formula & space group & functional & remark & VZn8–VPt8 mixing energy (I4/mmm endmembers as reference) [meV atom⁻¹] \\
\hline
Pt5VZn3 & Imm2, No. 44 & GGA-PBEsol & doubtful: the cell and its end members may not have kept one structure & -235.0 \\